{"formula": "(101) surface of α-cristobalite SiO2 with 4.9 Q³ silanols per nm²", "case": "reaction O-Ti(C5H5)(NMe2)2* + NH3 → O-Ti(C5H5)(NH2)(NMe2)* + HNMe2 (co-reactant's ligand exchange; following O-H* + TiCp(NMe2)3 → O-Ti(C5H5)(NMe2)2* + HNMe2; the grafted Ti is bonded to one O of the surface), in-plane supercell area of 1.63 nm²", "xc": "r2SCAN+rVV10", "outward dipole of the supercell after the reaction and removal of any gaseous by-product, minus that of the pre-reaction surface [e Å]": 0.26}
{"formula": "hydrogen-passivated Ge(100)-2×1 surface with one hydrogen atom on each dimer atom", "case": "etch step (*Ge)2(*GeH)Ge• + COF2(g) → (*Ge)2(*GeH)GeF + COF(g) (the dangling bond taking F from COF2), simulation cell of 1.28 nm²", "xc": "r2SCAN+rVV10", "outward dipole moment of the cell at the TS relative to the unreacted surface [e Å]": -0.19, "Hirshfeld charge on the reacting Ge atom at the transition state [e]": 0.11, "Hirshfeld charge on the reacting C atom at the transition state [e]": 0.22, "Hirshfeld charge on the reacting F atom at the transition state [e]": -0.11, "Δμ⊥ per cell (outward positive, post-step minus pre-step surface, any gas product gone) [e Å]": -0.20}